Simulation summary

Crystal; Symmetry; System; Method; Remark; Result
orthorhombic Ta2O5; Pmmn; (010) surface, 13.0 Å thick layer; PBEsol; -; "⟨d_NN⟩ 1.920 Å; film thickness t from the outermost nuclear positions 10.97 Å; separation of the closest pair of atoms 1.872 Å"
BaMnGe; P4/nmm; (100) surface, 7.9 Å film; LDA; doubtful: this method may have relaxed the cell to another structure than the given one; "⟨d_NN⟩ 2.629 Å; film thickness t from the outermost nuclear positions 6.277 Å; separation of the closest pair of atoms 2.317 Å"
tetragonal TiSb2; I4/mcm; (101) surface, 4.4 Å thick layer; PBE; -; "⟨d_NN⟩ 2.788 Å; film thickness t from the outermost nuclear positions 3.478 Å; separation of the closest pair of atoms 2.784 Å"
Al2O3; -; (100) film, about 12 Å thick, with Sc for the outermost Al; PBEsol; -; "⟨d_NN⟩ 1.801 Å; thickness between the outermost atoms 9.945 Å; distance from a substituted site to the nearest host atom in the film 2.021 Å"
tetragonal TiNiCu; I4mm; (110) surface, 6.5 Å thick layer; LDA; -; "⟨d_NN⟩ 2.428 Å; film thickness t from the outermost nuclear positions 4.402 Å; separation of the closest pair of atoms 2.342 Å"
InAs; -; (110)-cut slab, approximately 9 Å thick, with N on the outermost As sites; PBE; -; "⟨d_NN⟩ 2.324 Å; thickness between the outermost atoms 5.411 Å; distance from a substituted site to the nearest host atom in the film 2.140 Å"
CsRb; P4/mmm; (100) surface, 17.4 Å film; PBE; -; "⟨d_NN⟩ 5.170 Å; film thickness t from the outermost nuclear positions 15.28 Å; separation of the closest pair of atoms 5.107 Å"
MoPt2-type VPt2; -; (001) surface, 12.6 Å thick layer; PBE; -; "⟨d_NN⟩ 2.700 Å; film thickness t from the outermost nuclear positions 11.07 Å; separation of the closest pair of atoms 2.687 Å"
face-centered cubic Pd; -; (111) surface, 11.4 Å thick layer; PBE; -; "⟨d_NN⟩ 2.781 Å; film thickness t from the outermost nuclear positions 9.080 Å; separation of the closest pair of atoms 2.777 Å"
rhombohedral InSbSTe2; R3m; nanosheet, N = 3 layers; PBE+D3(BJ); -; "⟨d_NN⟩ 2.851 Å; thickness between the outermost atoms 25.57 Å; average interlayer spacing 9.394 Å"
Sb2Se3; Pnma; sheet, 4 layers; PBE+D3(BJ); -; "⟨d_NN⟩ 2.680 Å; thickness between the outermost atoms 22.89 Å; average interlayer spacing 5.890 Å"
trigonal Ag2CuAl; P3m1; (11-20) surface, 8.5 Å thick layer; PBEsol; -; "⟨d_NN⟩ 2.546 Å; film thickness t from the outermost nuclear positions 7.149 Å; separation of the closest pair of atoms 2.391 Å"
TiNbGe4; F222; (110) surface, 4.4 Å film; PBE; -; "⟨d_NN⟩ 2.551 Å; film thickness t from the outermost nuclear positions 3.901 Å; separation of the closest pair of atoms 2.537 Å"
orthorhombic CaF2; Pnma; (010) surface, 5.3 Å thick layer; PBEsol; -; "⟨d_NN⟩ 2.197 Å; film thickness t from the outermost nuclear positions 4.989 Å; separation of the closest pair of atoms 2.142 Å"
trigonal La2YLuO6; P3m1; (11-20) surface, 7.6 Å thick layer; PBE; -; "⟨d_NN⟩ 2.211 Å; film thickness t from the outermost nuclear positions 6.043 Å; separation of the closest pair of atoms 2.122 Å"
hexagonal VWN2; P-6m2; (11-20) surface, 8.5 Å thick layer; PBE; -; "⟨d_NN⟩ 2.051 Å; film thickness t from the outermost nuclear positions 6.874 Å; separation of the closest pair of atoms 1.954 Å"